Compound & Symmetry & Case & Method & Remark & Result \\
\hline
hexagonal MgAg$_{6}$Al & P$\bar{6}$m2 & - & LDA & doubtful & density of states within about 0.4 eV of the Fermi level 0.311 states/eV per atom \\
tetragonal Sr$_{2}$MgIn$_{2}$(100) surface & P4/mbm & film thickness 15.8 Å & HISS & - & work function 2.60 eV \\
Ni6BSn2 & Fm-3m & (111) surface, 4.3 Å film & r2SCAN+rVV10 & - & work function 4.85 eV \\
triclinic VGa$_{2}$Al$_{8}$ & P$\bar{1}$ & - & HSE & - & density of states within about 0.4 eV of the Fermi level 0.317 states/eV per atom \\
orthorhombic Zr$_{3}$PtN(110) surface & Cmcm & film thickness 6.4 Å & r²SCAN & - & surface energy 2.03 J/m² \\
Ru$_{3}$Ir$_{2}$NiAl$_{2}$ & - & film, in (110) orientation,, thickness t ≈ 8 Å (ordered-cell indices), Cu substitution at the outermost Al sites & HSE03 & - & work function 4.96 eV \\
cubic V$_{6}$PtAl & Pm$\bar{3}$ & neutral C interstitial defect (C$_\text{i}$), calculated in a cell of 32 atoms & HSE & - & density of states within about 0.4 eV of the Fermi level 0.680 states/eV per atom \\
tetragonal Cs$_{3}$FeBr$_{5}$ & I4/mcm & - & PBEsol+DMFT & - & largest lasting moment of a d shell in the paramagnet 3.871 μB; largest instantaneous moment of a d shell 3.889 μB \\
orthorhombic Cs$_{2}$SeS$_{2}$ & Cmc2$_{1}$ & - & r2SCAN+D3(BJ) & - & calculated widest gap near the Fermi level 1.480 eV; calculated gap between filled and empty levels 1.480 eV \\
monoclinic Ba$_{2}$Cu$_{4}$Zn$_{5}$(001) surface & C2/m & film thickness 12.4 Å & r²SCAN & - & mean distance to the nearest neighbour 2.586 Å; distance between the film's outermost nuclei 11.72 Å; shortest distance between two atoms 2.300 Å \\
orthorhombic ZrSnS$_{3}$Se & Pmn2$_{1}$ & Ga substitutional on Sn (GaSn), 1/4 substitution & HSE06+D3(BJ) & doubtful: it includes the strain energy of another functional's geometry & substitution energy 0.80 eV \\
SrLaIn & P63/mmc & - & PET-MAD-S 1.6 (machine-learned potential) & - & elastic constant C44 26.11 GPa; Poisson's ratio (Hill average) 0.210; longitudinal speed of sound in a polycrystal 3.490 km/s; transverse speed of sound in a polycrystal 2.114 km/s; elastic Debye temperature 214.9 K \\
YCu4Ga8 & C2/m & neutral Ga vacancy (site 3 of 4), 26-atom cell & r²SCAN & - & density of states within about 0.4 eV of the Fermi level 0.279 states/eV per atom \\
orthorhombic La$_{3}$SnSb$_{2}$ & Immm & - & AM05 & - & lowest optical phonon at the zone centre (negative if imaginary) 56.65 cm⁻¹ \\
ScGeO & - & (100) film, about 7 Å thick (on the ordered crystal's own axes), with Bi for the outermost Sc & HISS & doubtful & work function 4.41 eV \\
Hf3Fe2Cu & P4/mmm & (110) surface, 8.7 Å film & r²SCAN & - & mean distance to the nearest neighbour 2.593 Å; distance between the film's outermost nuclei 6.745 Å; shortest distance between two atoms 2.482 Å \\
monoclinic InGa$_{5}$AsSb$_{5}$ & P2 & neutral As-on-Sb antisite (AsSb) (site 2 of 3), 24-site supercell, all Δμ = 0 relative to the elemental phases & OFR2 & doubtful: it includes the strain energy of another functional's geometry & formation energy -0.12 eV \\
HfTiNbSn & - & (110) film, about 12 Å thick, with Al for the outermost Sn & HSE12+SOC & - & density of states within about 0.2 eV of the Fermi level 0.613 states/eV per atom \\
monoclinic TiTa$_{2}$W$_{8}$(001) surface & C2/m & film thickness 13.7 Å & r²SCAN & - & mean distance to the nearest neighbour 2.686 Å; distance between the film's outermost nuclei 12.66 Å; shortest distance between two atoms 2.553 Å \\
tetragonal Ag$_{2}$Cu$_{7}$(110) surface & I4/mmm & film thickness 3.9 Å & r²SCAN & - & surface energy 1.46 J/m² \\
tetragonal ordered Zr$_{0.25}$Ti$_{0.75}$Pd$_{3}$ & P4/mmm & neutral Pd vacancy (VPd) (site 4 of 5), calculated in a cell of 32 atoms & HSE & doubtful: the average over energy may be far from the value at the Fermi level itself, and can even change the other way & density of states within about 0.4 eV of the Fermi level 0.518 states/eV per atom \\
rhombohedral W$_{4}$C$_{3}$(11$\bar{2}$0) surface & R$\bar{3}$m & film thickness 4.5 Å & r²SCAN & - & density of states within about 0.2 eV of the Fermi level 0.562 states/eV per atom \\
YAgSn & - & film, in (10$\bar{1}$0) orientation,, thickness ~8 Å, Au replacing the outermost Ag atoms & vdW-DF-C09 & - & work function 4.54 eV \\
trigonal Sc$_{2}$HfN$_{3}$ & P$\bar{3}$m1 & P substitutional on N (PN) (next to 3 Hf and 3 Sc), 1/12 substitution & GGA-PBEsol & - & substitution energy 3.56 eV \\